ωB97X-D3(BJ) predicts that the gas-phase reaction MoH2Cp2 + SiH3NHSiH3 → MoH(N(SiH3)2)Cp2 + H2 (second reactant: a molecular model of an imide bridge; surface modeled: silicon nitride) has a ΔrS(298 K, 1 bar) of -82.6 J/(mol K) and a change in zero-point energy on reaction of -13.7 kJ mol⁻¹.